Cd4HgS4Te (space group No. 119) by PBEsol → enthalpy of formation -0.5 eV atom⁻¹
NaTl-type lithium aluminide, under biaxial strain of +2.25% in the (110) plane by PBEsol (remark: doubtful: two programs disagree under PBEsol) → intrinsic resistivity at 300 K 34 μΩ cm [experiment: unstrained LiAl (NaTl type, Fd-3m): resistivity = 10 μΩ cm (approximate value)]
MgCdZn2Se4 (space group No. 25) by PBEsol (remark: doubtful) → ε(0) 10
HfMoB2 (space group Amm2) by HSE03 → density of states within about 0.2 eV of the Fermi energy 0.104 states/eV per atom
Sn2ScSbS5 (space group R3m) by LDA → enthalpy of formation -0.9 eV atom⁻¹
Ti3AlC (space group No. 221) by LAK → density of states within about 0.2 eV of the Fermi energy 0.573 states/eV per atom
Cd5HgS6 (space group No. 1) by DSH → calculated VBM–CBM gap 1.8 eV
SrPd2GaP (space group No. 107) by PBEsol → B0 93 GPa
BaInZnGa2 (space group No. 22) by WC → average volume per atom 23 Å³/atom
Rb2HfCl2Br4 (space group C2/m) by HSE06 → calculated minimum direct band gap 4.404 eV
CsAgPo (space group No. 129) by HSE06 → unit-cell parameter a 5.197 Å, c-axis lattice parameter 8.630 Å, density 6.407 g/cm^3, nearest-neighbor distance averaged over all atoms 3.308 Å, shortest Ag–neighbor distance in the first coordination shell 3.044 Å, maximum first-shell bond length around silver 3.044 Å
InGaP2 (space group P3m1) by PBEsol → calculated minimum direct band gap 0.607 eV [experiment: Ga0.5In0.5P (alloy, F-43m): band gap = 1.92 eV (298 K, totally disordered alloy, near 1:1 Ga:In)]